1. baddeleyite-type hafnium oxide, Hf-site Be (Be_Hf), charge -1, spin 1/2, about C1 symmetry, nucleus: Hf with 7 O at 2.03 to 2.24 Å, 2.24 Å from the atom with the most spin: PBEsol on HSE06 geometries (remark: this charge is never the stable one) N↑ − N↓ in the atom's Voronoi cell -0.005 electrons
2. 4H-silicon carbide, Ti–C complex (Ti_Si–C_Si), 4H polytype, charge -1, spin 1/2, on the quasi-cubic site of Si and the quasi-cubic site of Si, about C1 symmetry, nucleus: Si with 4 C at 1.83 to 1.90 Å, 3.16 Å from the atom with the most spin: DD-PBE0 on HSE06 geometries N↑ − N↓ in the atom's Voronoi cell 0.013 electrons